- Sc$_{4}$SnTe$_{7}$ (P-3m1): r2SCAN+rVV10 volume 30.4 Å³ per atom